Ge2 Pt3 (space group Cmcm)
functional: r2SCAN+SOC
remark: not checked against measurements; the lattice has imaginary phonons at 295 K in one or more functionals
ballistic conductance per unit area across the (001) plane: 0.484 ×10¹⁵ S/m²
ballistic conductance per unit area across the (100) plane: 0.693 ×10¹⁵ S/m²
ballistic conductance per unit area across the (010) plane: 0.460 ×10¹⁵ S/m²
ballistic conductance per unit area across the (110) plane: 0.674 ×10¹⁵ S/m²
ballistic conductance per unit area across the (101) plane: 0.650 ×10¹⁵ S/m²
ballistic conductance per unit area across the (011) plane: 0.478 ×10¹⁵ S/m²

gaseous ZnH(OSiMe3), name: hydrido(trimethylsiloxo)zinc
functional: binary-encounter-Bethe (BEB) theory on Hartree-Fock orbitals with an ωB97M-V threshold
remark: this method missed its lab check
σ_max (total electron-impact ionization): 16.5 Å²

Ta2AlC (space group P63/mmc), Mn on Ta's site
functional: PBEsol on r2SCAN geometries
Mn site moment, m(Mn): 2.36 μ_B

clean monoclinic HfO2(-111) surface, one impact of a neutral 50 eV Ne atom, perpendicular impact, aimed 0.80 Å laterally from an O atom lying 1.2 Å beneath the top and 1.59 Å from a Hf atom 1.2 Å beneath the top, 0 K slab
functional: r2SCAN molecular dynamics
remark: one trajectory, not a mean
total kinetic energy of the atoms remaining at the end of the 526 fs trajectory: 10.57 eV
final ΔE_pot (t = 526 fs): 16.30 eV
energy lost to the surrounding solid (modeled as damping) by the end of the simulation at 526 fs: 23.93 eV

amorphous Ga-Zn oxide (Ga:Zn = 5:1), O atom (neighbours Ga at 1.84 Å (which has 3 O), Ga at 1.87 Å (4 O), Ga at 1.94 Å (5 O); 2.93 Å from the defect) at an O vacancy with one H 2.5 Å away (charge 0; as H on metal; the missing O was bonded to 2 Ga and 1 Zn; the metals nearest to the vacant site are Ga at 1.7 Å, Ga at 1.8 Å, Zn at 2.4 Å, Ga at 2.9 Å and Ga at 3.1 Å)
functional: HSE06 on r2SCAN geometries
remark: not checked against measurements; a learned potential made the glass; this form is never the stable one in HSE06
oxygen-17 isotropic hyperfine coupling (HFC): -38.7 MHz
¹⁷O hyperfine principal value (smallest in magnitude): -27.4 MHz
intermediate-magnitude principal value of the ¹⁷O hyperfine tensor: -27.8 MHz
¹⁷O HFC tensor principal value of greatest magnitude: -61.1 MHz

amorphous ternary oxide containing gallium and zinc in a mole ratio of 1 to 5, O atom (bonded to 4 Zn; 2.70 Å from the defect) at interstitial H (charge +1; as a hydroxyl; nearest metals Zn at 2.3 Å, Zn at 2.5 Å, Zn at 2.5 Å, Zn at 2.6 Å and Zn at 2.7 Å)
functional: DFT (r2SCAN)
remark: not checked against measurements; a learned potential made the glass; without the cell's charged background, about 0.2 eV higher per unit of positive charge; with the core hole its sign may differ
initial-state oxygen 1s core-electron binding energy minus its mean value in the film without defects: 0.25 eV
initial-state O 1s core-level binding energy shift relative to the same atom in the defect-free structure: 0.16 eV

MFM capacitor at V = 0 (film: Pca21 Hf0.5Zr0.5O2 (001), both electrodes: RuO2 (100) with O termination), 8 cation planes thick, ordered alloy, rutile RuO2 strained to fit the film, abrupt single-domain model, polarization counted from cubic fluorite, with 1/2 O removed and 1/2 F added for each outermost cation at its top interface, polarized away from the top interface
functional: TASK on r2SCAN+rVV10 geometries
remark: the same calculation in HSE06 missed its lab check; sensitive to spin
φ_Bn at the interface where P points from the electrode into the film: 3.69 eV
n-type Schottky barrier with polarisation pointing towards the interface: 2.42 eV
Φ_p (P pointing away from the interface): 1.63 eV
hole Schottky barrier height with polarization pointing toward the interface: 2.89 eV

hafnium(III) nitride (HfN) (space group Fm-3m), V dopant at an Hf lattice site, cation-plane coherent TB on (111),
functional: DFT (r2SCAN)
Bader charge of V at the site nearest the fault plane: 1.19 e
nearest-neighbor distance of V on the site nearest the fault plane: 2.294 angstrom
Bader charge of V far from the fault: 1.41 e
shortest interatomic distance to V at a site far from the fault: 2.245 angstrom
relaxation volume far from the fault: -3.1 Å^3

fluorite calcium difluoride, Pt(i) migration, path: the lowest for long-range travel, charge 0
functional: DFT (r2SCAN)
remark: a rival form or path lies close; not checked against measurements
lowest principal value of the migration dipole tensor, P_saddle − ⟨P_ground⟩ with the ground state averaged over its orientations (positive when it dilates the lattice): -5.4 eV
ΔP_2 (ΔP_1 ≤ ΔP_2 ≤ ΔP_3), principal values of the saddle-point elastic dipole minus the orientation-averaged ground-state dipole, positive = expansive: 1.2 eV
highest principal value of the activation elastic dipole tensor (saddle point minus orientation-averaged ground state, positive for expansion): 2.6 eV

aqueous conversion of [Hf(C3H2O4)2(OH)(H2O)2]⁻ (pentagonal bipyramidal, singlet, ligand bound by 4 carboxyl O) to [Hf(C3H2O4)2(OH)(H2O)]⁻ (octahedral, singlet, ligand bound by 4 carboxyl O), balanced by liquid water; ligand, in any protonation state: malonate
functional: r2SCAN-D4/SMD//B3LYP-D4 with no outer waters
remark: not checked against measurements
Gibbs energy change under standard-state conditions at 25 °C: -0.6 kJ mol⁻¹

amorphous In-Ga-Zn oxide (In:Ga:Zn = 2:3:1), O atom (bonded to 2 In and 1 Ga at 1.80 to 2.14 Å), defect-free, quenched sample 6
functional: DFT (r2SCAN)
remark: such values missed their lab check; a learned potential made the glass
¹⁷O quadrupolar coupling constant C_Q: 4.90 MHz
quadrupolar asymmetry parameter η_Q: 0.14

amorphous ternary oxide containing indium and zinc in a mole ratio of 1 to 3, In atom (bonded to 5 O; to 6 O without the defect; 2.65 Å from the defect) at an O vacancy (charge +2; the missing O was bonded to 1 In and 3 Zn; nearest metals Zn at 2.2 Å, Zn at 2.4 Å, Zn at 2.4 Å, In at 2.6 Å and Zn at 3.1 Å)
functional: HSE06 on r2SCAN geometries
remark: such values missed their lab check, which had only other elements; a learned potential made the glass
indium-115 quadrupolar coupling C_Q: 149 MHz

Si-N bond breaking in silicon nitride (modeled by the cluster Si(NH2)2(OH)-NH2) by an aqueous F⁻/NH4⁺ etchant, extra explicit H2O: 3, etchant: 1 mol/L, preassociated, mechanism: associative
functional: LC-ωPBE-D3(BJ)/SMD//B3LYP-D4
remark: this method missed its lab check
free energy of the pre-reaction complex with respect to the isolated reactants at 25 °C: 11.8 kJ mol⁻¹
G(TS1) − G(separated reactants) for Si–F formation at 25 °C: 34.1 kJ mol⁻¹
ΔG_IM relative to the sum of the isolated reactants (adduct intermediate, T = 25 °C): -17.6 kJ mol⁻¹
G_rel(TS2) at 25 °C (Si–N bond rupture, isolated reactants = 0): 10.6 kJ mol⁻¹
G(product complex) − G(separated reactants) at 25 °C: -54.7 kJ mol⁻¹

a-Si3N4 (NH2 areal density = 4.3 nm⁻², NH areal density = 4.3 nm⁻²), etch step (*N)3Si(OH) + H2O(g) → (*N)2Si(OH)2 + *NH (H2O breaking the Si-N back bond), at the Si atom initially bonded to one O (1.65 Å) and three N (1.73, 1.78, 1.79 Å), 1.79 Å bond cleaved, 1.16 nm² surface cell
functional: HSE06-D3(BJ)//r2SCAN+rVV10
remark: its edge-sharing tetrahedra may be unusually reactive; one patch of a glass that a learned potential made; one site of one small amorphous model; the surface is metastable, as it has a lower form
calculated E_g of the thin slab with adsorbed products, surface states included: 4.33 eV

amorphous ternary oxide containing indium and gallium in a mole ratio of 1 to 5, O atom (bonded to 3 Ga; 2.77 Å from the defect) at interstitial H (charge +1; as a hydroxyl; nearest metals Ga at 2.3 Å, Ga at 2.5 Å, Ga at 2.5 Å, Ga at 2.7 Å and Ga at 3.2 Å)
functional: HSE06 on r2SCAN geometries
remark: such values missed their lab check; a learned potential made the glass
¹⁷O quadrupolar coupling constant C_Q: 5.44 MHz

wurtzite-type AlN containing Si at 6.25% of cation sites and charge-balancing cation vacancies at 2.08% of cation sites, uniform switching path through layered-hexagonal, (0001) film, ε_biax = +3%, one quasirandom Al44Si3N48 cell
functional: DFT (PBEsol)
remark: not checked against measurements
polarization switching barrier: 176.2 meV per formula unit
end-point energy difference of the switching path (final minus initial) at fixed dopant arrangement: -0.3 meV per formula unit
switched charge density along c divided by two (P_s): 120.8 μC cm⁻²

2H-aluminium nitride, nitrogen-zirconium pair (N(i)–Zr(Al)), charge -1, spin 1/2, about C1 symmetry, nucleus: N with 4 Al at 1.82 to 1.96 Å, 4.5 Å from the atom with the most spin
functional: hybrid DFT (HSE06)
remark: this charge is never the stable one
¹⁴N HFC principal value A_ii (lowest in magnitude): 12.3 MHz
¹⁴N A-tensor eigenvalue of intermediate magnitude: 12.5 MHz
principal ¹⁴N hyperfine coupling constant of largest magnitude: 21.6 MHz
core-polarization contribution to the ¹⁴N isotropic hyperfine coupling constant: -2.78 MHz

Al(CH3)3 adsorbed on Al-terminated Al3Ta(110) precovered with 5.7 I per nm², 1.4 nm² cell
functional: RPBE//rev-vdW-DF2
remark: the same calculation in rev-vdW-DF2 missed its lab check on clean surfaces; the layer rearranges into a higher form than its reference, and a lower one may exist; it may split as it lands; an adsorbed state may be short-lived; it binds differently on the clean surface
coverage-induced change in adsorption energy from the clean surface (positive if weaker): 0.69 eV

ferroelectric o-phase (Pca21) ZrO2 (001) layer between two grounded W (110) contacts, 8 cation planes thick, bcc W strained to fit the film, abrupt single-domain model, polarization counted from cubic fluorite, with 1/2 O removed for each outermost cation at its top interface, polarized away from the top interface
functional: PBEsol with a finer k-mesh on r2SCAN+rVV10 geometries
remark: the same calculation in HSE06 missed its lab check
φ_Bn at the interface where P points from the electrode into the film: 1.16 eV
n-type Schottky barrier with polarisation pointing towards the interface: 1.63 eV
Φ_p (P pointing away from the interface): 2.69 eV
hole Schottky barrier height with polarization pointing toward the interface: 2.22 eV

potassium- and Ta-codoped perovskite BaTiO3 (1 K for Ba, 1 Ta for Ti, 8 f.u.), single SQS, zero stress, space group Cm, pseudocubic a ≤ b ≤ c
functional: PBEsol on r2SCAN+rVV10 geometries
remark: this method missed its lab check
aa component of the electronic dielectric tensor: 5.80
optical dielectric constant along the b axis: 5.80
high-frequency dielectric constant along c: 5.79

cleavage of the Si-C bond in SiF3-C2H5 by aqueous OH⁻, a cluster model for as-deposited and plasma-treated low-k dielectrics, 3 extra explicit H2O, [etchant] = 1 M, associative alternative to the lowest pathway found
functional: ωB97M-V/C-PCM//B3LYP-D4
remark: this method missed its lab check
Gibbs free energy barrier at 25 °C (largest rise from the reactants or any preceding minimum): 144.3 kJ mol⁻¹

structural model 3 of SiO2 on (001)-oriented Si, Si atom (bonded to 1 H at 1.49 Å and 3 Si at 2.32 to 2.33 Å; bonded to the added H; 2.0 Å into the Si from the interface) at a Si vacancy with added H (charge -1; 3.0 Å into the Si from the interface) in a stack
functional: r2SCAN ΔSCF on HSE06 geometries
remark: atoms' shifts narrowly missed their lab check; one small model of the interface; atoms move off their sites; the frozen core made Si's shifts 12% too large in test molecules
Si 2p core-level shift relative to the mean binding energy inside defect-free Si: -0.49 eV

the reactant complex of the gas-phase abstraction Ta(CH3)3Cl2 + Cl → Ta(CH2)(CH3)2Cl2 + HCl, doublet
functional: ωB97X-D3(BJ)
r(C–H) of the scissile bond: 1.10 angstrom
MBO of the C–H bond that breaks in the reaction: 0.93
Cl-H internuclear distance for the bond formed in going from reactants to products: 2.84 angstrom
Mayer bond order for the chlorine–hydrogen bond established in the course of the reaction: 0.00

breaking in water of the gallium–oxygen bond of Ga(OH)2(H2O)-OGa(OH)2(H2O), a cluster mimicking Ga2O3, by NH2OH binding through its own oxygen, 1 M etchant, 3 more waters treated explicitly, bond from the metal to the incoming group forms first
functional: ωB97M-V/C-PCM//B3LYP-D4
remark: this method missed its lab check; the change with temperature is unreliable; the metal has fewer neighbors than in many solids, so may react far more easily than its film; the metal may hold too few waters; ωB97M-V's barriers on metals are below measured ones; forms with a further bridge, which can be much lower, were left out
log10 of the reaction rate per bond in 1/s from the Eyring equation at 80 °C with 1 M etchant: 8.0

Ni(CH2CHCH2)2 adsorbed on the Al/Ni-terminated (110) surface of NiAl precovered with Al at 12.8 nm⁻², 0.94 nm² surface supercell
functional: rev-vdW-DF2
remark: the surface itself rearranges
minimum adsorbate–surface Ni–Al distance: 2.36 angstrom
minimum adsorbate–surface C–Al distance: 2.08 angstrom
maximum Ni-C bond length within the adsorbate: 2.32 angstrom
longest C–C bond in the adsorbed species: 1.45 angstrom

amorphous SiO2 with 4.1 F/nm², etch step (*O)SiF3 + F(g) → *O• + SiF4(g) (F• breaking the last Si-O back bond, from the Si side; once the site has reacted with 1 HF), site with one Si atom initially bonded to three F (1.56, 1.56, 1.57 Å) and one O (1.60 Å), 1.45 nm² surface cell
functional: HSE06-D3(BJ)//r2SCAN+rVV10 with a ωB97M-V cluster correction
remark: not checked against measurements; one patch of a glass that a learned potential made; one site of one small amorphous model; the surface is metastable, as it has a lower form
adsorption energy before reaction (negative if bound): -0.01 eV
net reaction energy including product desorption, relative to the separated reactants: -0.53 eV
energy of the adsorbed products relative to the separated reactants, before desorption: -0.82 eV
E_des(product): 0.29 eV

reaction Ir(CH2CHCHCH2)(Cp)* → Ir(cyclo[CCHCHCHCH])(CH2CHCHCH2)* + H* on Ir(111) precovered with 5.6 NH per nm², 1.61 nm² surface supercell
functional: rev-vdW-DF2
remark: this method missed its lab check on clean surfaces' barriers; the layer has a lower arrangement that the search missed; counts from the reactant's rearranged layer; the top may be too high, as its layer is in a higher form than the reactant's; the search may have missed a lower arrangement of the layer; it binds differently on the clean surface
ΔΔE_TS (covered − clean, each vs. gas phase): 0.37 eV

bare Ru(0001), surface Ru atom (bonded to 9 Ru, and to 2 C of the adsorbate; 0.1 Å above the adsorbate-free surface's top heavy atom; one of 2 alike) beside the adsorbed product of the step Ru(EtCp)2 → Ru(EtCp)* + EtCp*, coverage 0.99 per nm²
functional: r2SCAN+rVV10
remark: the product may have lower forms
shortest Ru–Ru bond length: 2.64 angstrom
d_max(Ru–Ru): 2.74 angstrom
min. Ru-C bond length (C in adsorbate): 2.26 angstrom
longest Ru–C bond length to the adsorbate: 2.31 angstrom

MgCl2(10-14), reaction Mg(acnac)* + Cl* + Hacnac(g) → Mg(acnac)2* + HCl(g) (acnac = 4-iminopent-2-en-2-olate) at a top Mg atom (originally bonded to 5 Cl), surface unit cell of 1.56 nm²
functional: RPBE//r2SCAN+rVV10
remark: not checked against measurements
reaction energy of the ligand's uptake: 1.01 eV

m-zirconium(IV) oxide, strontium-niobium pair (Sr(Zr)–Nb(Zr)), most stable geometry for each charge state
functional: hybrid DFT (HSE06)
remark: the pair may not be bound; not checked against measurements
E(2−/3−) - E_VBM: 4.89 eV
dε(-2/-3)/dP, referenced to the VBM: 27 meV/GPa
∂(E_CBM − ε(-2/-3))/∂P: -31 meV/GPa

(10-10) surface of GaN with one NH2 group bound to each outermost gallium atom and one hydrogen atom to each outermost nitrogen atom, surface N atom (bonded to 2 H and Ga, and to Ga of the adsorbate; donating 2 H bonds to N; level with the adsorbate-free surface's top heavy atom) beside the adsorbed product of the step N-GaMe2* + NH3 → N-GaMe(NH2)* + CH4 (earlier: GaMe3 binds at N-H and loses Me as CH4), surface coverage 1.01 nm⁻²
functional: PBEsol ΔSCF on r2SCAN+rVV10 geometries
remark: its lab check passed, but had no case like this; the product may have lower forms
N 1s BE (vs. E_vac of the adsorbate-free surface, one-point calibration to experiment): 402.59 eV
XPS chemical shift of N 1s from the substrate component: 1.36 eV

aqueous-phase Si–F hydrolysis of Si(OH)3-F by H2O, +6 explicit H2O, pure H2O, associative
functional: r2SCAN-D4/SMD//B3LYP-D4
remark: this method missed its lab check; the change with temperature is unreliable
log10 of the Eyring rate constant per bond (s⁻¹) in pure water at 80 °C: 3.1
log10 of the Eyring rate constant per bond (s⁻¹) in pure water at 160 °C: 2.9